## Bi3NbO7 [P-1]
DD-RSH-CAM with spin-orbit coupling results
calculated DD-RSH-CAM direct–fundamental gap difference Eg,dir − Eg: 0.12 eV

## zincblende Ge₀.₅Si₀.₅
DD-RSH-CAM with spin-orbit coupling results
calculated DD-RSH-CAM direct–fundamental gap difference Eg,dir − Eg: 1.50 eV